First-principles data

| Crystal | Space group | Functional | Remark | net magnetic moment μ [μB/atom] |
|---|---|---|---|---|
| O7 Sb1 Y3 | Cmcm | r2SCAN | - | 0.00 |
| Mg2SnSe4 | Pnma | r2SCAN+rVV10 | - | 0.00 |
| CaRuP | P4/nmm | r2SCAN+rVV10 | - | 0.00 |
| In1 Pt2 U2 | P4/mbm | r2SCAN | - | 0.00 |
| Pd1 Ra1 Zn1 | P4/nmm | r2SCAN | - | 0.00 |
| lucabindiite (KAs4O6Cl) | - | HSE06+D3 | - | 0.00 |
| Cu2 Na1 Se2 | I4/mmm | PBE | - | 0.00 |
| Al1 F1 O1 | Pmn21 | r2SCAN | - | 0.00 |
| Ba1 Cs1 In1 Se3 | Cmcm | r2SCAN+rVV10 | - | 0.00 |
| Be2 N2 Th1 | P-3m1 | r2SCAN | - | 0.00 |
| Br1 O2 Pb1 Sb1 | I4mm | rev-vdW-DF2 | - | 0.00 |
| Th | Pm-3n | PBE | - | 0.00 |
| Cl6 Li2 Ti1 | P-31m | r2SCAN+rVV10 | - | 0.00 |
| Li1 O3 Sb1 | Fddd | r2SCAN | - | 0.00 |
| CsZn2As2 | I4/mmm | r2SCAN+rVV10 | - | 0.00 |
| Al1 B2 N3 | P-62m | r2SCAN+D4 | - | 0.00 |
| CuTi3PS4 | P2/m | r2SCAN | the magnetic order is undecided | 0.03 |
| AgAuS2 | P21/c | r2SCAN | - | 0.00 |
| Bi2 Cs1 F7 | Immm | r2SCAN | - | 0.00 |
| Au1 Pd1 Zr1 | P4/mmm | r2SCAN+rVV10 | - | 0.00 |
| Lu2 Pt1 | Pnma | r2SCAN | - | 0.00 |
| Br2 O1 Th1 | R3m | r2SCAN+rVV10 | - | 0.00 |
| Au1 Cs1 F6 | P3m1 | r2SCAN | - | 0.00 |
| Ge2 Lu1 Ru2 | I4/mmm | r2SCAN+rVV10 | - | 0.00 |